At the PBEsol level, MgSiN2 (space group R3m) shows a V/N of 11 Å³ per atom.